Compound	Method	Remark	Segregation energy from its most stable site in bulk Nb (negative if bound) [eV]
diffusion of oxygen along the Σ3 (112)[1-10] symmetrical tilt grain boundary in body-centered cubic niobium	r²SCAN	this method missed its lab check	-0.23